Calculated properties

Tl2Pm2US6 (C2/m) / r²SCAN+rVV10 (remark: 4f levels left out) / computed electronic band gap E_g with SOC included 0.73 eV
KCuZrSe3 (Cmcm), Sm on Cu's site / HSE (remark: further charges may be stable; 4f levels left out) / E(+/2+) - E_VBM 1.00 eV / E_CBM - E(+/2+) 0.02 eV